First-principles data

At the DFT-HSE06 level, the B_i defect in m-HfO2 (net spin 1 μB at charge +2 and 0 μB at charge +1, in a metastable form at charge +1) (remark: one charge is never the lowest (negative U); such values missed their lab check) shows a relaxation energy in charge state +2, from the equilibrium geometry of charge state +1 of 1.53 eV, a SHR in charge state +2, from the geometry of charge state +1 of 44, a 1D effective phonon energy ħΩ, charge +2, +2/+1 CCD of 31 meV, a relaxation energy in charge state +1, from the equilibrium geometry of charge state +2 of 1.42 eV, a SHR in charge state +1, from the geometry of charge state +2 of 37 and a 1D effective phonon energy ħΩ, charge +1, +2/+1 CCD of 34 meV.